DFT results

Task: estimate the PBEsol+U result for NiRhTeO6 (P4_2nm) (remark: without LO-TO splitting).
Answer: highest optical phonon frequency at Γ 729 1/cm

Task: estimate the r2SCAN result for CaZnOSe (P6_3mc) (remark: without LO-TO splitting).
Answer: highest optical phonon frequency at Γ 606 1/cm